First-principles data

## bare Cu(111) as against amorphous SiO2 with 4.1 × 10¹⁴ OH/cm², initial uptake of bis(cyclopentadienyl)cobalt after the inhibitor butanethiol (100 Pa; a layer with a one-molecule gap in each cell wherever it stays), under 10 Pa of precursor
transition-state theory on r2SCAN+rVV10 (no better than guessing on published processes) results
remark: this method missed its lab check on sticking probabilities; first steps on ideal surfaces, not a film's selectivity; one patch of a glass that a learned potential made; the slab has a lower form; this approach missed its lab check on selectivity; uptake on Cu(111) is rough
base-10 logarithm of the uptake rate on Cu(111) relative to SiO2 at 150 °C: -17.7
base-10 logarithm of the uptake rate on Cu(111) relative to SiO2 at 250 °C: -14.8